Computed values

- cubic potassium hafnium fluoride [#225]: r²SCAN magnetization M 0.00 μ_B/atom